According to r²SCAN, the (001) surface of ZrTiGeSi3 (Pmma) (remark: on (001), next to Ge and Zr) has a barrier to splitting gaseous H2 in r2SCAN of 0.84 eV and a transition-state energy for splitting H2 in r2SCAN of 0.84 eV.